{"compound": "amorphous In-Zn-O with In:Zn = 5:1", "system": "Zn atom (neighbours O at 1.87, 1.93, 1.99 and 2.00 Å; nearest metal Zn at 2.92 Å; 2.75 Å from the defect) at interstitial H (charge +1; as a hydroxyl; nearest metals Zn at 2.2 Å, In at 2.5 Å, In at 2.5 Å, Zn at 2.7 Å and In at 2.8 Å)", "method": "DFT-r2SCAN", "remark": "such values missed their lab check; a learned potential made the glass", "⁶⁷Zn quadrupole coupling constant (C_Q) [MHz]": -20.7, "ηQ": 0.72}
{"compound": "amorphous In-Ga-Zn oxide (In:Ga:Zn = 3:1:1)", "system": "Zn atom (bonded to 5 O at 1.97 to 2.13 Å), defect-free, quenched sample 2", "method": "r2SCAN with semicore states", "remark": "such values missed their lab check; a learned potential made the glass", "⁶⁷Zn quadrupole coupling constant (C_Q) [MHz]": 22.7}
{"compound": "amorphous indium gallium zinc oxide with an atomic ratio of In:Ga:Zn = 2:1:1", "system": "Zn atom (with a share of the trapped electrons; neighbours O at 2.02, 2.10 and 2.18 Å; nearest metal Zn at 2.57 Å; 1.58 Å from the defect) at an O vacancy (charge 0; the missing O was bonded to 2 In and 2 Zn; nearest metals Zn at 1.6 Å, Zn at 1.9 Å, In at 2.1 Å, In at 2.5 Å and Ga at 3.4 Å)", "method": "HSE06 on r2SCAN geometries", "remark": "such values missed their lab check; a learned potential made the glass", "⁶⁷Zn quadrupole coupling constant (C_Q) [MHz]": -16.1, "ηQ": 0.24}
{"compound": "amorphous In-Ga-Zn oxide (In:Ga:Zn = 1:3:2)", "system": "Zn atom (bonded to 4 O; 3.53 Å from the defect) at interstitial H (charge -1; as H on metal; nearest metals Ga at 1.5 Å, Zn at 2.6 Å, Ga at 3.0 Å, Ga at 3.0 Å and Ga at 3.1 Å)", "method": "DFT-r2SCAN", "remark": "such values missed their lab check; a learned potential made the glass; usually not the lowest form at this charge", "⁶⁷Zn quadrupole coupling constant (C_Q) [MHz]": 21.8, "ηQ": 0.31}
{"compound": "amorphous InGaZnO4 of low density (5.24 g/cm³)", "system": "Zn atom (with a share of the trapped electrons; neighbours O at 1.99, 2.03 and 2.12 Å; nearest metal Ga at 2.46 Å; 4.63 Å from the defect) at interstitial H (charge -1; as a hydroxyl; nearest metals In at 2.6 Å, In at 2.6 Å, Ga at 2.7 Å, Ga at 2.8 Å and In at 2.8 Å)", "method": "DFT-r2SCAN", "remark": "such values missed their lab check; a learned potential made the glass; metals trap two of the electrons, and in HSE06 such forms are almost never as stable as charge +1", "⁶⁷Zn quadrupole coupling constant (C_Q) [MHz]": 21.4, "ηQ": 0.38}
{"compound": "amorphous indium gallium zinc oxide with an atomic ratio of In:Ga:Zn = 2:1:3", "system": "Zn atom (bonded to 5 O; 2.15 Å from the defect) at an O vacancy holding two H (charge +2; as one H on metal and a hydroxyl; the missing O was bonded to 1 In and 3 Zn; nearest metals Zn at 1.7 Å, Zn at 2.2 Å, Zn at 2.2 Å, In at 2.5 Å and Zn at 3.0 Å)", "method": "LAK on r2SCAN geometries", "remark": "such values missed their lab check; a learned potential made the glass", "⁶⁷Zn quadrupole coupling constant (C_Q) [MHz]": -24.4}
{"compound": "amorphous indium gallium zinc oxide with an atomic ratio of In:Ga:Zn = 4:2:3", "system": "Zn atom (bonded to 4 O at 1.95 to 2.06 Å), defect-free, melt-quenched sample 5", "method": "DFT-r2SCAN", "remark": "such values missed their lab check; a learned potential made the glass", "⁶⁷Zn quadrupole coupling constant (C_Q) [MHz]": -11.4, "ηQ": 0.58}
{"compound": "amorphous In-Ga-Zn oxide (In:Ga:Zn = 5:1:6)", "system": "Zn atom (bonded to 4 O; 3.24 Å from the defect) at an O vacancy (charge +2; the missing O was bonded to 2 In and 2 Zn; nearest metals Zn at 2.3 Å, In at 2.4 Å, Zn at 2.5 Å, In at 2.6 Å and Zn at 3.0 Å)", "method": "HSE06 on r2SCAN geometries", "remark": "such values missed their lab check; a learned potential made the glass", "⁶⁷Zn quadrupole coupling constant (C_Q) [MHz]": 23.3}
{"compound": "amorphous Ga-Zn-O with Ga:Zn = 1:2", "system": "Zn atom (bonded to 4 O; 3.96 Å from the defect) at interstitial H (charge -1; as a hydroxyl; nearest metals Zn at 2.5 Å, Zn at 2.7 Å, Zn at 2.8 Å, Ga at 2.9 Å and Ga at 3.0 Å)", "method": "DFT-r2SCAN", "remark": "such values missed their lab check; a learned potential made the glass; it may ionize in a larger cell; metals trap two of the electrons, and in HSE06 such forms are almost never as stable as charge +1", "⁶⁷Zn quadrupole coupling constant (C_Q) [MHz]": 18.8, "ηQ": 0.72}
{"compound": "amorphous indium gallium zinc oxide with an atomic ratio of In:Ga:Zn = 1:3:6", "system": "Zn atom (bonded to 5 O; 3.47 Å from the defect) at interstitial H (charge -1; as H on metal; nearest metals Zn at 1.7 Å, Zn at 1.7 Å, Ga at 2.6 Å, Zn at 2.7 Å and Ga at 3.0 Å)", "method": "HSE06 on r2SCAN geometries", "remark": "such values missed their lab check; a learned potential made the glass; usually not the lowest form at this charge", "⁶⁷Zn quadrupole coupling constant (C_Q) [MHz]": -20.1}
{"compound": "amorphous In-Ga-Zn oxide (In:Ga:Zn = 1:1:4)", "system": "Zn atom (bonded to 5 O; 3.85 Å from the defect) at interstitial H (charge +1; as a hydroxyl; nearest metals Ga at 2.5 Å, Zn at 2.5 Å, Zn at 2.6 Å, Zn at 2.7 Å and In at 2.8 Å)", "method": "DFT-r2SCAN", "remark": "such values missed their lab check; a learned potential made the glass", "⁶⁷Zn quadrupole coupling constant (C_Q) [MHz]": 29.4, "ηQ": 0.83}
{"compound": "amorphous In-Ga-Zn oxide (In:Ga:Zn = 3:1:2)", "system": "Zn atom (bonded to 4 O at 1.86 to 2.05 Å), defect-free, quenched sample 5", "method": "r2SCAN with semicore states", "remark": "such values missed their lab check; a learned potential made the glass", "⁶⁷Zn quadrupole coupling constant (C_Q) [MHz]": -26.4}
{"compound": "amorphous indium gallium zinc oxide with an atomic ratio of In:Ga:Zn = 1:1:2", "system": "Zn atom (bonded to 4 O; 3.13 Å from the defect) at an O vacancy holding one H (charge +1; as H on metal; the missing O was bonded to 1 Ga and 2 Zn; nearest metals Zn at 1.7 Å, Zn at 1.8 Å, Ga at 2.6 Å, Zn at 3.1 Å and Ga at 3.2 Å)", "method": "LAK on r2SCAN geometries", "remark": "such values missed their lab check; a learned potential made the glass", "⁶⁷Zn quadrupole coupling constant (C_Q) [MHz]": -27.5}
{"compound": "amorphous In-Zn oxide (In:Zn = 1:2)", "system": "Zn atom (bonded to 4 O; 3.98 Å from the defect) at an O vacancy (charge 0; the missing O was bonded to 1 In and 3 Zn; nearest metals In at 1.9 Å, Zn at 2.0 Å, Zn at 2.5 Å, Zn at 2.6 Å and Zn at 3.3 Å)", "method": "LAK on r2SCAN geometries", "remark": "such values missed their lab check; a learned potential made the glass; the structure isn't a minimum in HSE06; includes a lasting rearrangement of the glass", "⁶⁷Zn quadrupole coupling constant (C_Q) [MHz]": 22.9}
{"compound": "amorphous In-Zn-O with In:Zn = 1:3", "system": "Zn atom (bonded to 4 O at 1.99 to 2.01 Å), defect-free, melt-quenched sample 2", "method": "HSE06 on r2SCAN geometries", "remark": "such values missed their lab check; a learned potential made the glass", "⁶⁷Zn quadrupole coupling constant (C_Q) [MHz]": -12.9}
{"compound": "amorphous In-Ga-Zn oxide (In:Ga:Zn = 5:1:3)", "system": "Zn atom (bonded to 4 O; 3.90 Å from the defect) at an O vacancy holding one H (charge +1; as H on metal; the missing O was bonded to 3 In and 1 Zn; nearest metals In at 2.0 Å, In at 2.2 Å, Zn at 2.2 Å, In at 2.7 Å and In at 3.5 Å)", "method": "HSE06 on r2SCAN geometries", "remark": "such values missed their lab check; a learned potential made the glass", "⁶⁷Zn quadrupole coupling constant (C_Q) [MHz]": 21.9}
{"compound": "amorphous Ga-Zn-O with Ga:Zn = 1:5", "system": "Zn atom (bonded to 4 O; to 5 O without the defect; 3.09 Å from the defect) at interstitial H (charge +1; as a hydroxyl; nearest metals Zn at 2.4 Å, Zn at 2.4 Å, Zn at 2.6 Å, Zn at 2.8 Å and Zn at 2.8 Å)", "method": "DFT-r2SCAN", "remark": "such values missed their lab check; a learned potential made the glass; includes a lasting rearrangement of the glass; the sign means little, as η is near 1", "⁶⁷Zn quadrupole coupling constant (C_Q) [MHz]": -20.7, "ηQ": 0.93}
{"compound": "amorphous In-Ga-Zn oxide (In:Ga:Zn = 4:1:1)", "system": "Zn atom (bonded to 5 O at 1.89 to 2.18 Å), defect-free, quenched sample 3", "method": "DFT-r2SCAN", "remark": "such values missed their lab check; a learned potential made the glass", "⁶⁷Zn quadrupole coupling constant (C_Q) [MHz]": -16.0, "ηQ": 0.72}
{"compound": "amorphous In-Zn-O with In:Zn = 2:1", "system": "Zn atom (bonded to 4 O; 3.70 Å from the defect) at interstitial H (charge -1; as a hydroxyl; nearest metals Zn at 2.2 Å, In at 2.6 Å, Zn at 2.9 Å, In at 3.1 Å and In at 3.1 Å)", "method": "DFT-r2SCAN", "remark": "such values missed their lab check; a learned potential made the glass; the structure isn't a minimum in HSE06; it may ionize in a larger cell; metals trap two of the electrons, and in HSE06 such forms are almost never as stable as charge +1; includes a lasting rearrangement of the glass", "⁶⁷Zn quadrupole coupling constant (C_Q) [MHz]": 18.0, "ηQ": 0.53}
{"compound": "amorphous Ga-Zn-O with Ga:Zn = 5:1", "system": "Zn atom (bonded to 4 O and 1 H; to 5 O without the defect; 1.93 Å from the defect) at an O vacancy holding one H (charge -1; as H on metal; the missing O was bonded to 2 Ga and 2 Zn; nearest metals Ga at 1.4 Å, Ga at 1.7 Å, Ga at 2.1 Å, Ga at 3.0 Å and Ga at 3.6 Å)", "method": "HSE06 on r2SCAN geometries", "remark": "such values missed their lab check; a learned potential made the glass; metals trap two of the electrons, and in HSE06 such forms are almost never as stable as charge +1", "⁶⁷Zn quadrupole coupling constant (C_Q) [MHz]": -12.4}